Calculated properties

Task: estimate the band alignment (HSE06, as a correction to r2SCAN+rVV10) result for the (102) surface plane of tetragonal CaSnF$_{6}$ (calcium tin fluoride) in P4$_{2}$/mcm, No. 132 (remark: about 0.3 eV less on a face of like energy).
Answer: limiting barrier from silicon by HSE06 0.48 eV and barrier for electrons from silicon by HSE06 at the most stable face 0.48 eV